First-principles data

Crystal	Symmetry	System	Method	Remark	Result
titanium platinum selenide (TiPt₃Se₈)	P3̄m1	neutral Ti(Pt) defect (site 2 of 2), 36-site supercell	GFN1-xTB (tight binding)	-	N(E) within ~0.4 eV of EF 0.892 states/eV per atom
ordered Sn₀.₅Si₂.₅Ge₂C	P3m1	neutral V(C) defect (4-fold site), 36-site supercell	r²SCAN+SOC	-	N(E) within ~0.4 eV of EF 0.231 states/eV per atom
MgScPd4Ga2	P4/mmm	Ag substituting for Pd, 1 in 16	HSE06	-	ΔE_sub 1.50 eV
intermetallic Au₅Sn	R32	-	SG4	-	N(E) within ~0.4 eV of EF 0.283 states/eV per atom
magnesium hafnium carbide (MgHf₂C)	R3̄m	-	PBEsol	-	elastic stiffness coefficient c13 34.89 GPa; elastic stiffness coefficient c33 171.5 GPa; elastic stiffness coefficient c44 23.18 GPa; νH 0.318; polycrystalline longitudinal sound velocity 4.113 km s⁻¹; vt (polycrystal) 2.125 km s⁻¹
intermetallic Pd₃Au₁₂In	P4/mmm	-	r2SCAN	-	N(E) within ~0.4 eV of EF 0.285 states/eV per atom
intermetallic Zr₃Pt₂Ni	P2₁/m	-	HSE06	-	N(E) within ~0.4 eV of EF 0.542 states/eV per atom
Al₂GeO₇Si	Cc	neutral V(O) defect (site 3 of 7), 44-site supercell	HSE06	-	computed width of the largest electronic gap close to EF 4.611 eV; computed HOMO-LUMO gap 4.611 eV
CMnO₃	P2/c	neutral V(Mn) defect, relative to the pure elements, supercell of 40 atoms	HSE06	not the ground state; doubtful: it includes the strain energy of another functional's geometry	formation enthalpy 5.96 eV
scandium hafnium phosphide (Sc₃Hf₅P₈)	R3̄m	Cl(P) defect (next to 4 Hf and 2 Sc), doped with 12.5% chlorine	r2SCAN	-	unit cell dimension a 7.468 Å; unit-cell edge length c 18.32 Å; average of the 6 shortest interatomic distances from the doping site 2.838 Å; relative change in volume per atom 1.616 %
barium lead fluoride (Ba₂PbF₆)	Immm	(001) facet, film 19.2 angstroms in thickness	r2SCAN	-	valence band maximum below the vacuum level 5.37 eV
lithium niobium iron oxide (Li₄NbFe₃O₁₂)	P2	neutral V(Fe) defect (site 2 of 3), 40-site supercell	r2SCAN	not the ground state; doubtful	computed HOMO-LUMO gap 0.000 eV
Ti2CrN3	C2/m	Bi substituting for Ti (site 2 of 3), 25% Bi	HSE06	-	total magnetic moment per cell 5.349 Bohr magnetons; largest on-site spin moment 2.600 Bohr magnetons
barium indium germanide (BaInGe)	P3m1	neutral Cᵢ defect, relative to the pure elements, supercell of 27 atoms	vdW-DF3-opt1	doubtful: it includes the strain energy of another functional's geometry	formation enthalpy 2.75 eV
ordered Ga₀.₅Al₀.₅Sb	R3m	neutral Cuᵢ defect, 32-site supercell	LDA	-	computed HOMO-LUMO gap 0.000 eV
calcium vanadium oxide (Ca₃V₂O₈)	R3̄m	-	r2SCAN	-	V/N 12.8 Å3/atom
BaCoSi2	Pmmn	(100) surface, 3.9 Å film	r²SCAN+rVV10	-	surface formation energy 1.25 J/m^2
intermetallic Fe₂Pd₅	C2/c	-	HISS	-	computed bandgap 0.00 eV
scandium germanide (ScGe₂)	Cmcm	(001) facet, film 9.4 angstroms in thickness	r²SCAN+SOC	-	N(E) within ~0.2 eV of EF 0.376 states/eV per atom
ordered SnPtS₂.₅Se₁.₅	P3m1	Al(Pt) defect (next to 6 S), 1 of 6 replaced	LDA	doubtful: it includes the strain energy of another functional's geometry	ΔE_sub -1.58 eV
ScInGaN3	C2/m	Sn substituting for Ga (site 1 of 2), 1 in 4	PET-MAD-S 1.6 (machine-learned potential)	-	ΔE_sub 0.55 eV
Al₂AsB₂N₃(010) slab	Cm	film 4.0 angstroms in thickness	HSE06	doubtful: a label or description may not fit the structure that was computed	electron affinity 3.22 eV
TiNb2Ga2	-	(100) film, about 14 Å thick (on the ordered crystal's own axes), with Al for the outermost Ga	PBEsol	-	average distance from each atom to its closest neighbor 2.577 Å; vertical height h between the lowest and highest atoms 12.43 Å; nearest-neighbor distance between a substituted site and the rest of the film 2.516 Å
intermetallic Mg₂LaZn₂	-	(100)-oriented film, ~9 Å thick, indexed on the ordered crystal's axes, outermost La replaced by Sc	PBEsol	-	electron work function 3.61 eV